{"compound": "clean (100) surface of TiN", "system": "reaction [C4H11O3Si]* + Ru(tmm)(CO)3 → [C4H11O3Si]Ru(tmm)(CO)2* + CO (Ru(tmm)(CO)3 = tricarbonyl(trimethylenemethane)ruthenium) at a full inhibitor layer of butyltrihydroxysilane (bound by Si(nBu)(OH)3 → SiC4H11O3* + ½ H2; 5.6 per nm²), less one molecule per cell,, surface cell area 1.78 nm²", "method": "rev-vdW-DF2//r2SCAN+rVV10", "remark": "not checked against measurements; from a constrained structure, not a true saddle", "transition-state energy referenced to the reactants at infinite separation [eV]": 3.82, "activation barrier from the adsorbed state [eV]": 4.37}
{"compound": "amorphous SiO2 with 4.1 OH per 100 Å² of surface", "system": "reaction O-[C2H6ClSi]* + HfCl4 → O-HfCl3* + [C2H6ClSi]Cl at a full inhibitor layer of dichlorodimethylsilane (bound by SiMe2Cl2 + H* → SiC2H6Cl* + HCl; 2.8 per nm²), less one molecule per cell,, surface cell area 1.45 nm²", "method": "rev-vdW-DF2//r2SCAN+rVV10", "remark": "not checked against measurements; one patch of a glass that a learned potential made; the slab has a lower form", "transition-state energy referenced to the reactants at infinite separation [eV]": 1.34, "activation barrier from the adsorbed state [eV]": 2.02, "reaction energy from the separated reactants to the adsorbed products [eV]": 0.15, "ΔE_rxn (separated reactants → separated products) [eV]": 0.00}
{"compound": "bare (110) face of tungsten", "system": "reaction HfCp(NMe2)3 → C11H22HfN3* + H* (by C-H scission; HfCp(NMe2)3 = (cyclopentadienyl)tris(dimethylamido)hafnium) at a full inhibitor layer of bis(dimethylamino)dimethylsilane (bound by SiMe2(NMe2)2 → SiC4H12N* + C2H6N*; 1.3 per nm²), less one molecule per cell,, surface cell area 1.48 nm²", "method": "optB88-vdW//r2SCAN+rVV10", "remark": "not checked against measurements; an unconfirmed saddle", "transition-state energy referenced to the reactants at infinite separation [eV]": -1.29, "activation barrier from the adsorbed state [eV]": 0.50, "TS energy on the inhibited surface relative to that on the uninhibited surface, each at its best site [eV]": 1.23}
{"compound": "amorphous HfO2 with 6.7 OH per 100 Å² of surface", "system": "reaction O-H* + Hf(OtBu)4 → O-Hf(OtBu)3* + tBuOH (Hf(OtBu)4 = tetrakis(tert-butoxo)hafnium) at a full inhibitor layer of acetic acid (bound by AcOH + OH* → C2H3O2* + H2O; 6.7 per nm²), less one molecule per cell,, surface cell area 1.19 nm²", "method": "r2SCAN+rVV10", "remark": "not checked against measurements; a higher saddle may lie on the way; a surface atom is drawn up, over an unknown barrier; an unconfirmed saddle; one patch of a glass that a learned potential made", "transition-state energy referenced to the reactants at infinite separation [eV]": 0.03, "TS energy on the inhibited surface relative to that on the uninhibited surface, each at its best site [eV]": 2.11}
{"compound": "non-crystalline Si3N4 with 4.3 surface NH2 and 4.3 surface NH per square nanometer", "system": "reaction N-H* + Hf(NMe2)4 → N-Hf(NMe2)3* + HNMe2 (Hf(NMe2)4 = tetrakis(dimethylamido)hafnium) at a full inhibitor layer of trichloro(propyl)silane (bound by Si(nPr)Cl3 + H* → SiC3H7Cl2* + HCl; 2.6 per nm²), less one molecule per cell,, surface cell area 1.16 nm²", "method": "ωB97M-V//r2SCAN+rVV10", "remark": "not checked against measurements; its edge-sharing tetrahedra may be unusually reactive; one patch of a glass that a learned potential made; the slab has a lower form", "transition-state energy referenced to the reactants at infinite separation [eV]": 0.31, "activation barrier from the adsorbed state [eV]": 1.03, "TS energy on the inhibited surface relative to that on the uninhibited surface, each at its best site [eV]": 1.30, "reaction energy from the separated reactants to the adsorbed products [eV]": -0.27, "ΔE_rxn (separated reactants → separated products) [eV]": -0.10}
{"compound": "bare Ru(0001)", "system": "reaction HfI4 → HfI3* + I* at a full inhibitor layer of trimethoxy(propyl)silane (bound by Si(nPr)(OMe)3 → SiC6H15O3* + ½ H2; 1.9 per nm²), less one molecule per cell,, 1.57 nm² cell", "method": "rev-vdW-DF2//r2SCAN+rVV10", "remark": "not checked against measurements; an unconfirmed saddle", "transition-state energy referenced to the reactants at infinite separation [eV]": -4.40, "activation barrier from the adsorbed state [eV]": 0.15, "TS energy on the inhibited surface relative to that on the uninhibited surface, each at its best site [eV]": 0.54}
{"compound": "native oxide of Co metal (wurtzite CoO(0001) model, 5.7 bridging OH groups per nm²)", "system": "reaction MoOF4 → MoOF3* + F*, surface cell area 1.40 nm²", "method": "HSE06-D3(BJ)//r2SCAN+rVV10", "remark": "r2SCAN+rVV10 missed its lab check on barriers; a higher saddle may lie on the way; other bonds change too", "transition-state energy referenced to the reactants at infinite separation [eV]": -2.08}
{"compound": "amorphous Al2O3 with 7.2 OH per 100 Å² of surface", "system": "reaction AlMe3 → AlMe2* + Me* (AlMe3 = trimethylaluminium) at a full inhibitor layer of bis(dimethylamino)dimethylsilane (bound by SiMe2(NMe2)2 + H* → SiC4H12N* + C2H7N; 1.8 per nm²), less one molecule per cell,, surface cell area 1.11 nm²", "method": "ωB97M-V//r2SCAN+rVV10", "remark": "not checked against measurements; one patch of a glass that a learned potential made; the slab has a lower form", "transition-state energy referenced to the reactants at infinite separation [eV]": -1.51, "activation barrier from the adsorbed state [eV]": 0.27, "TS energy on the inhibited surface relative to that on the uninhibited surface, each at its best site [eV]": -0.23, "reaction energy from the separated reactants to the adsorbed products [eV]": -2.07}
{"compound": "amorphous SiBCN with 8% H (modelled as Si28B24N54C8H10)", "system": "reaction B-N + H2O → B-OH + H-N of one molecule with one B-N bond, at one 1.46 Å bond picked for a low transition state, with the attacked B bonded to 2 N and 1 C, and the leaving N to 1 B and 2 Si at angles of 109° and 114° to the bond", "method": "r2SCAN on r2SCAN+rVV10 geometries", "remark": "barely checked against measurements; the glass is a bond-switching model; this glass's gap and easiest reactions may be those of defects; probably about 0.2 eV too low, to judge by coupled cluster on molecules; the attacked bond doesn't fully break", "transition state energy ETS (referenced to the free gas and pristine glass) [eV]": 0.31, "activation energy relative to the molecule's lowest-energy state next to the bond [eV]": 0.86}
{"compound": "hydroxylated monoclinic ZrO2(-111) facet bearing 4.5 bridging OH groups per square nanometer", "system": "reaction Ru(tmm)(CO)3 → Ru(tmm)(CO)2* + CO (Ru(tmm)(CO)3 = tricarbonyl(trimethylenemethane)ruthenium) at a full inhibitor layer of 3-hexyne (bound by hexyne + H* → C6H11*; 3.0 per nm²), less one molecule per cell,, surface cell area 1.33 nm²", "method": "optB88-vdW//r2SCAN+rVV10", "remark": "not checked against measurements; an unconfirmed saddle; the reference layer relaxed to a lower form", "transition-state energy referenced to the reactants at infinite separation [eV]": 1.23, "activation barrier from the adsorbed state [eV]": 2.00, "TS energy on the inhibited surface relative to that on the uninhibited surface, each at its best site [eV]": 0.60}
{"compound": "a-Si2N2O (NH2: 1.7 nm⁻², OH: 3.4 nm⁻², NH: 3.4 nm⁻²)", "system": "reaction O-H* + MoCl5 → O-MoCl4* + HCl at a full inhibitor layer of (dimethylamino)trimethylsilane (bound by SiMe3(NMe2) + H* → SiC3H9* + C2H7N; 2.5 per nm²), less one molecule per cell,, surface cell area 1.18 nm²", "method": "r2SCAN+rVV10", "remark": "not checked against measurements; an unconfirmed saddle; its edge-sharing tetrahedra may be unusually reactive; one patch of a glass that a learned potential made; the slab has a lower form", "transition-state energy referenced to the reactants at infinite separation [eV]": -0.21, "activation barrier from the adsorbed state [eV]": 0.52, "TS energy on the inhibited surface relative to that on the uninhibited surface, each at its best site [eV]": 0.65}
{"compound": "bare (111) face of copper", "system": "reaction Hf(NMe2)4 → Hf(NMe2)3* + NMe2* (Hf(NMe2)4 = tetrakis(dimethylamido)hafnium) at a full inhibitor layer of pyrrole (bound by pyrrole → C4H4N* + ½ H2; 4.0 per nm²), surface cell area 1.48 nm²", "method": "optB88-vdW//r2SCAN+rVV10", "remark": "not checked against measurements; the inhibitors move aside, over an unknown barrier", "transition-state energy referenced to the reactants at infinite separation [eV]": -0.28, "activation barrier from the adsorbed state [eV]": 0.78, "reaction energy from the separated reactants to the adsorbed products [eV]": -1.06}